DFT results

[DFT (r2SCAN)] vacancy on the Ga site near the interface of SiO₂ and GaN (1-100), depth 4.3 Å in GaN from interface 2, 4 N nearest neighbours (remark: one site in one model; shallow levels aren't counted; the defect moves or rebonds away from this site): stable charge state at the VBM of GaN = 3 e, stable defect charge state at EF = EC of GaN = -3 e